First-principles data

PtTiTe<sub>3</sub>S [P3m1, No. 156] (on the lattice of PtPdTe3S) was studied in rVV10, where its mean density of states in a window of roughly ±0.2 eV centred on E<sub>F</sub> equals 0.660 states/eV per atom, its spin polarization near the Fermi level equals 66.17 % and its largest local magnetic moment (spin contribution) equals 0.348 μ_B.
Within GGA-PBEsol, AgAl<sub>2</sub>O<sub>3</sub>I [Cm, No. 8] is found to have a mean density of states in a window of roughly ±0.2 eV centred on E<sub>F</sub> of 0.074 states/eV per atom.
In<sub>3</sub>AuAs<sub>4</sub> [I-42m, No. 121] was studied in GGA-PBEsol, where its mean density of states in a window of roughly ±0.2 eV centred on E<sub>F</sub> equals 0.505 states/eV per atom, its second-order elastic constant C<sub>11</sub> equals 56.50 GPa, its second-order elastic constant C<sub>12</sub> equals 63.12 GPa, its second-order elastic constant C<sub>13</sub> equals 54.62 GPa, its second-order elastic constant C<sub>33</sub> equals 78.05 GPa and its second-order elastic constant C<sub>44</sub> equals 17.44 GPa.
Within LDA, Mn<sub>5</sub>Fe [Cmmm, No. 65] (remark: doubtful: the run may have ended in a false, metastable or unconverged electronic or spin state) is found to have a mean density of states in a window of roughly ±0.2 eV centred on E<sub>F</sub> of 1.614 states/eV per atom and a largest local magnetic moment (spin contribution) of 0.010 μ_B.
RuRh [P-6m2, No. 187] was studied in GGA-PBEsol, where its mean density of states in a window of roughly ±0.2 eV centred on E<sub>F</sub> equals 1.073 states/eV per atom, its average Fermi velocity equals 4.659 10⁵ m/s, its Drude plasma energy ħω_p averaged over directions equals 7.643 eV, its free-carrier plasma energy in the ab plane equals 7.881 eV, its ω<sub>p</sub> ∥ c equals 7.143 eV and its orientationally averaged ρλ figure of merit equals 4.835 10⁻¹⁶ Ω m².
Within HISS, Ru<sub>3</sub>Zn [Pmmm, No. 47] is found to have a mean density of states in a window of roughly ±0.2 eV centred on E<sub>F</sub> of 0.551 states/eV per atom and an average Fermi velocity of 5.991 10⁵ m/s.
Within LDA, Si<sub>4</sub>GeSn<sub>3</sub> [R3m, No. 160] (-1% biaxial strain in the (0001) plane) is found to have a mean density of states in a window of roughly ±0.2 eV centred on E<sub>F</sub> of 0.207 states/eV per atom.
Sr<sub>2</sub>TiNbO<sub>6</sub> [I4/m, No. 87] (+1% uniaxial strain along [110]) was studied in HSEsol, where its mean density of states in a window of roughly ±0.2 eV centred on E<sub>F</sub> equals 0.189 states/eV per atom.
Mn<sub>2</sub>InC<sub>2</sub> [Cmmm, No. 65] was studied in r²SCAN (remark: not the ground state), where its mean density of states in a window of roughly ±0.2 eV centred on E<sub>F</sub> equals 0.349 states/eV per atom, its spin polarization near the Fermi level equals 9.39 % and its largest local magnetic moment (spin contribution) equals 3.666 μ_B.
Within r²SCAN+SOC, Mg<sub>2</sub>ScCu [F-43m, No. 216] (on the lattice of Mg2ScPd) is found to have a mean density of states in a window of roughly ±0.2 eV centred on E<sub>F</sub> of 0.554 states/eV per atom and an average Fermi velocity of 4.180 10⁵ m/s.
Ti<sub>4</sub>CoPd [P4/mmm, No. 123] was studied in rev-vdW-DF2, where its mean density of states in a window of roughly ±0.2 eV centred on E<sub>F</sub> equals 0.784 states/eV per atom, its spin polarization near the Fermi level equals 1.99 % and its largest local magnetic moment (spin contribution) equals 0.481 μ_B.
Within r²SCAN+SOC, TaRh<sub>2</sub> [Cmcm, No. 63] (-3.6% biaxial strain in the (010) plane, other dimensions held) is found to have a mean density of states in a window of roughly ±0.2 eV centred on E<sub>F</sub> of 0.604 states/eV per atom, an elastic strain energy of 80.49 meV/atom and an average in-plane stress (σ<sub>xx</sub> + σ<sub>yy</sub>)/2 (tensile > 0) of -26.13 GPa.
Ta<sub>2</sub>GeC [R3m, No. 160] was studied in GGA-PBEsol, where its mean density of states in a window of roughly ±0.2 eV centred on E<sub>F</sub> equals 0.314 states/eV per atom and its average Fermi velocity equals 5.991 10⁵ m/s.
CdGa<sub>4</sub>Bi<sub>4</sub>O [R3m, No. 160] was studied in BEEF-vdW, where its mean density of states in a window of roughly ±0.2 eV centred on E<sub>F</sub> equals 0.131 states/eV per atom.
Within GGA-PBEsol, Nb<sub>3</sub>Mo<sub>2</sub>Pd [P4/mmm, No. 123] is found to have a mean density of states in a window of roughly ±0.2 eV centred on E<sub>F</sub> of 0.889 states/eV per atom, a Hill-averaged shear modulus G<sub>H</sub> of 63.32 GPa, an E<sub>VRH</sub> of 173.2 GPa, a second-order elastic constant C<sub>11</sub> of 356.5 GPa, a second-order elastic constant C<sub>12</sub> of 163.5 GPa and a second-order elastic constant C<sub>13</sub> of 150.4 GPa.
SnGeSi [P3m1] was studied in v2-sregTM, where its mean density of states in a window of roughly ±0.2 eV centred on E<sub>F</sub> equals 0.028 states/eV per atom.
Si<sub>2</sub>GeSn [Cm, No. 8] was studied in LAK, where its mean density of states in a window of roughly ±0.2 eV centred on E<sub>F</sub> equals 0.332 states/eV per atom and its average Fermi velocity equals 8.710 10⁵ m/s.
MgHgMo<sub>2</sub>N<sub>4</sub> [P-3m1, No. 164] was studied in r²SCAN+rVV10, where its mean density of states in a window of roughly ±0.2 eV centred on E<sub>F</sub> equals 0.361 states/eV per atom.
Within MS0, SrZrNi<sub>2</sub> [P4/mmm, No. 123] is found to have a mean density of states in a window of roughly ±0.2 eV centred on E<sub>F</sub> of 0.632 states/eV per atom and an average Fermi velocity of 3.811 10⁵ m/s.
Within HSE12s, NiLa<sub>3</sub>O [Pm-3m, No. 221] is found to have a mean density of states in a window of roughly ±0.2 eV centred on E<sub>F</sub> of 0.961 states/eV per atom.
SrAu5 [F-43m] was studied in GGA-PBEsol (remark: doubtful), where its mean density of states in a window of roughly ±0.2 eV centred on E<sub>F</sub> equals 0.346 states/eV per atom.
V<sub>2</sub>CuAl [P4/mmm, No. 123] was studied in HSE06, where its mean density of states in a window of roughly ±0.2 eV centred on E<sub>F</sub> equals 0.607 states/eV per atom, its average Fermi velocity equals 4.588 10⁵ m/s, its Hill-averaged shear modulus G<sub>H</sub> equals 48.55 GPa, its E<sub>VRH</sub> equals 132.9 GPa, its second-order elastic constant C<sub>11</sub> equals 195.9 GPa and its second-order elastic constant C<sub>12</sub> equals 192.5 GPa.
AlB2-type TiB<sub>2</sub> [P6/mmm, No. 191] (-1.2% biaxial strain in the (10-10) plane) was studied in rSCAN, where its mean density of states in a window of roughly ±0.2 eV centred on E<sub>F</sub> equals 0.125 states/eV per atom, its elastic strain energy equals 4.585 meV/atom and its average in-plane stress (σ<sub>xx</sub> + σ<sub>yy</sub>)/2 (tensile > 0) equals -7.771 GPa.
tetragonal AsCuGaZn4 [P4/mmm] was studied in HISS+SOC, where its mean density of states in a window of roughly ±0.2 eV centred on E<sub>F</sub> equals 0.282 states/eV per atom.